DFT results

- Al4N3P (space group #38): PET-OMat-S (machine-learned potential) K0 140 GPa